Computed values

tetragonal RbNbAsO5Cl (space group P4/nmm) by DFT-HSE06 => theoretical smallest direct gap 4.975 eV
Ba2CaMoO6 (space group C2/m), (010) surface, 8.8 Å film by HSE12s+SOC => theoretical smallest direct gap 3.393 eV
trigonal InGaSSe (space group P3m1), 2D slab, 4-layer stack by HSE06+D3 => theoretical smallest direct gap 1.754 eV, harmonic mean of the directional hole effective masses 4.251 m_e
(010)-oriented monoclinic InAl3Sb4 surface (space group Cm), 4.4-Å-thick slab by DFT-r2SCAN => theoretical smallest direct gap 1.789 eV